When a N-vacancy complex in diamond-cubic germanium (at the measured lattice, charge 0, spin 1/2, about Cs symmetry, nucleus: Ge with 4 Ge at 2.44 to 2.48 Å, 5.86 Å from the atom with the most spin, mean of 2 alike) is calculated with HSE06 (remark: probably depends on the cell's size; sensitive to the k-mesh; rough, as it's sensitive to the k-mesh; the isotropic part lacks core polarization), the principal ⁷³Ge hyperfine value (smallest in size) is -8.41 MHz, the principal ⁷³Ge hyperfine value (middle in size) is -8.65 MHz and the principal ⁷³Ge hyperfine value (largest in size) is -15.4 MHz. When N on the O site paired with an O vacancy in tetragonal germanium oxide (charge 0, spin 1/2, about C2v symmetry, nucleus: Ge with 5 O at 1.83 to 1.87 Å, with the most spin) is calculated with HSE06 (remark: this charge is never the stable one; the isotropic part lacks core polarization), the principal ⁷³Ge hyperfine value (smallest in size) is -143 MHz, the principal ⁷³Ge hyperfine value (middle in size) is -143 MHz and the principal ⁷³Ge hyperfine value (largest in size) is -159 MHz. We ran HSE06 on F on C's site next to Ge on Si's site in 4H-SiC in P63mc (4H polytype, charge 0, spin 1/2, on the hexagonal site of Si and the quasi-cubic site of C, about C1 symmetry, nucleus: Ge with 3 C at 1.95 to 2.06 Å, part of the defect, 3.53 Å from the atom with the most spin) (remark: rough, as it's sensitive to the k-mesh; the isotropic part lacks core polarization) and found that its principal ⁷³Ge hyperfine value (smallest in size) is -2.56 MHz, its principal ⁷³Ge hyperfine value (middle in size) is -2.65 MHz and its principal ⁷³Ge hyperfine value (largest in size) is -3.57 MHz.